MS2 predicts that NbNi2Pt3Al2 (P3m1) has an electronic density of states near the Fermi level (within about 0.2 eV) of 0.518 states/eV per atom. vdW-DF-cx gives TaPt₂S₃Se₃ (Cm, No. 8) an electronic density of states near the Fermi level (within about 0.2 eV) of 0.502 states/eV per atom. TASK predicts that V₅Se₂ (I4/mmm, No. 139) (shear strain of +4.5% between the [100] and [001] directions) has an electronic density of states near the Fermi level (within about 0.2 eV) of 0.722 states/eV per atom. DFT (r2SCAN) gives TaTiNb₅Pd (Immm, No. 71) (uniaxially strained by -1.2% along [100]) an electronic density of states near the Fermi level (within about 0.2 eV) of 1.244 states/eV per atom, a strain energy per atom of 0.823 meV per atom and a longitudinal stress in uniaxial tension (+) or compression (−) of -1.450 GPa. rMS-RPBEl gives NiAg5In4 (C2/m) an electronic density of states near the Fermi level (within about 0.2 eV) of 0.424 states/eV per atom. r²SCAN+rVV10 gives FeCN2 (P63/mmc) (remark: not the ground state) an electronic density of states near the Fermi level (within about 0.2 eV) of 0.370 states/eV per atom, a spin polarization around the Fermi energy of -100 % and a largest atomic spin magnetic moment of 3.619 μB. DFT (LDA) predicts that V₆NiSi (Pm3̄, No. 200) has an electronic density of states near the Fermi level (within about 0.2 eV) of 1.773 states/eV per atom and a largest atomic spin magnetic moment of 0.000 μB. SG4 predicts that V₂TiZr₂N₅ (R3m, No. 160) (uniaxially strained by -1.5% along [0001]) has an electronic density of states near the Fermi level (within about 0.2 eV) of 0.505 states/eV per atom, a strain energy per atom of 2.161 meV per atom and a longitudinal stress in uniaxial tension (+) or compression (−) of -4.567 GPa. DFT (LDA) gives TiMn₂Fe₅ (I4/mmm, No. 139) (external pressure of 10 GPa) an electronic density of states near the Fermi level (within about 0.2 eV) of 1.278 states/eV per atom, a spin polarization around the Fermi energy of -19.93 % and a largest atomic spin magnetic moment of 0.630 μB. DFT-PBEsol predicts that ordered RhIn₀.₂₅Al₀.₇₅ (P4/mmm, No. 123) ((001) in-plane biaxial strain of -2%) has an electronic density of states near the Fermi level (within about 0.2 eV) of 0.280 states/eV per atom, a strain energy per atom of 5.744 meV per atom and a mean biaxial stress (tension positive) of -3.835 GPa. vdW-DF2 predicts that ZrCdAl₂ (P4/mmm, No. 123) (keeping the ZrGaAl₂ lattice) has an electronic density of states near the Fermi level (within about 0.2 eV) of 0.265 states/eV per atom, a Fermi velocity averaged over the Fermi surface of 7.757 10⁵ m/s, an arithmetic mean of the Voigt and Reuss shear moduli of 66.19 GPa, a VRH Young's modulus of 166.3 GPa, a C11 of 202.5 GPa and a C12 of 100.4 GPa. DFT (r2SCAN) predicts that Y₂Re₂CSi₂ (C2/m, No. 12) (external pressure of 3 GPa) has an electronic density of states near the Fermi level (within about 0.2 eV) of 0.515 states/eV per atom. hybrid DFT (HSE06) predicts that Pd₂NiPtGe₂ (P4̄m2, No. 115) has an electronic density of states near the Fermi level (within about 0.2 eV) of 0.132 states/eV per atom. hybrid DFT (HSE06) gives GeSn₈C (Cm, No. 8) an electronic density of states near the Fermi level (within about 0.2 eV) of 0.068 states/eV per atom. v2-sregTM gives MnPdN₂ (I4̄2d, No. 122) (remark: doubtful: the cell's symmetry or starting geometry may have kept it from a lower structure) an electronic density of states near the Fermi level (within about 0.2 eV) of 0.801 states/eV per atom. DFT-PBEsol predicts that HfZr₄Zn (P4/mmm, No. 123) (+1.5% equibiaxial strain in (100), other strain components zero) has an electronic density of states near the Fermi level (within about 0.2 eV) of 1.250 states/eV per atom, a strain energy per atom of 6.371 meV per atom and a mean biaxial stress (tension positive) of 3.304 GPa.